1. HfO2 in Pca21, F on O's site next to Sc on Hf's site, charge -1, spin 1/2, on the O site with 3 Hf at a mean 2.10 Å, about C1 symmetry, nucleus: Hf with 7 O at 2.04 to 2.26 Å, 5.93 Å from the atom with the most spin: DFT-HSE06 (remark: hardly checked against measurements for such a metal; this charge is never the stable one; the electron may be partly the host's own; the orbital term is left out, and may be large; the isotropic part lacks core polarization) A_iso(¹⁷⁷Hf) 15.0 MHz, axial part (A∥ − A_iso)/2 of the ¹⁷⁷Hf hyperfine tensor 0.40 MHz